With PBEsol ΔSCF on r²SCAN+rVV10 geometries, we obtain for a C atom (in C7H5CoO2; bonded to H, 2 C and Co; one of 5 alike) of reacted CoCp(CO)2 (inserted into a surface Si-O bond) on dehydrated a-SiO2 (strained, exposed Si sites, 1.4 free OH nm⁻²) (adsorption density 0.69 nm⁻²) (remark: not checked against measurements; one small patch, and a learned potential made the glass; the surface is metastable, as it has a lower form; other products may be lower) a core-level C 1s binding-energy shift (relative to C bonded to H, 2 C and Co in gaseous CoCp(CO)2) of 0.08 eV.